[LAK + Boltzmann transport with a constant mean free path] Os2Al3 in I4/mmm, crystal structure from r2SCAN (remark: the same calculation in r2SCAN missed its lab check; so anisotropic that a polycrystal's value can lie far from the mean): ordinary weak-field Hall coefficient at 295 K (negative if electron-like) (field along a) = 2.10 ×10⁻¹⁰ m³/C, ordinary weak-field Hall coefficient at 295 K (negative if electron-like) (field along c) = 5.04 ×10⁻¹⁰ m³/C, ordinary weak-field Hall coefficient at 295 K (negative if electron-like) (averaged over directions) = 3.08 ×10⁻¹⁰ m³/C
[r2SCAN + Boltzmann transport with a constant relaxation time] Sc2Pt in Pnma, crystal structure from r2SCAN, cell edges b, a, c in order of increasing length (remark: this method missed its lab check on Hall coefficients for a constant mean free path; so anisotropic that a polycrystal's value can lie far from the mean): ordinary weak-field Hall coefficient at 295 K (negative if electron-like) (field along a) = -5.27 ×10⁻¹⁰ m³/C, ordinary weak-field Hall coefficient at 295 K (negative if electron-like) (field along b) = 5.90 ×10⁻¹⁰ m³/C, ordinary weak-field Hall coefficient at 295 K (negative if electron-like) (field along c) = 0.716 ×10⁻¹⁰ m³/C, ordinary weak-field Hall coefficient at 295 K (negative if electron-like) (averaged over directions) = 0.449 ×10⁻¹⁰ m³/C
[LAK + Boltzmann transport with a constant mean free path] Hf3As2 in Pnma, r2SCAN-relaxed structure, b < c < a (remark: the same calculation in r2SCAN missed its lab check): ordinary weak-field Hall coefficient at 295 K (negative if electron-like) (field along a) = -6.25 ×10⁻¹⁰ m³/C, ordinary weak-field Hall coefficient at 295 K (negative if electron-like) (field along b) = -22.5 ×10⁻¹⁰ m³/C, ordinary weak-field Hall coefficient at 295 K (negative if electron-like) (field along c) = -1.57 ×10⁻¹⁰ m³/C, ordinary weak-field Hall coefficient at 295 K (negative if electron-like) (averaged over directions) = -10.1 ×10⁻¹⁰ m³/C
[LAK + Boltzmann transport with a constant relaxation time] CaRh2Ge2 in I4/mmm, r2SCAN structure (remark: the same calculation in r2SCAN missed its lab check on Hall coefficients for a constant mean free path; the mean Hall coefficient's sign depends on the scattering that is assumed): ordinary weak-field Hall coefficient at 295 K (negative if electron-like) (field along a) = 3.94 ×10⁻¹⁰ m³/C, ordinary weak-field Hall coefficient at 295 K (negative if electron-like) (field along c) = -0.242 ×10⁻¹⁰ m³/C, ordinary weak-field Hall coefficient at 295 K (negative if electron-like) (averaged over directions) = 2.54 ×10⁻¹⁰ m³/C